DFT results

* Cs$_3$SbBr$_6$ (No. 148): r2SCAN r2SCAN high-frequency relative permittivity 3.14
* Cr2O3F (Amm2): r2SCAN+U+rVV10 V/N 9.9 Å^3/atom